TiTa3 (space group R3m)
functional: linear response in PBEsol, with spin-orbit coupling
electron-phonon coupling constant λ including spin-orbit coupling: 1.07

TaPdPt<sub>2</sub> (space group No. 139)
functional: linear response in PBEsol, with spin-orbit coupling
electron-phonon coupling constant λ including spin-orbit coupling: 0.18